Calculated properties

tetragonal inverse spinel Mg₂SnO₄ / DFT-r2SCAN / maximum longitudinal piezoelectric coefficient e_33*: 0.00 C/m² / maximum longitudinal piezoelectric strain coefficient: 0.0 pC/N / highest piezoelectric d constant for shear deformation: 0.1 pC/N / magnitude of the hydrostatic piezoelectric coefficient d_h: 0.0 pC/N / longitudinal piezoelectric g constant maximised over direction: 0.0 mV m/N / maximum thickness-mode electromechanical coupling coefficient k_t²: 0.0 %